Simulation summary

Ba2HgO3 (C2/c) by DFT (PBEsol) → cell volume per atom 19.0 Å³ per atom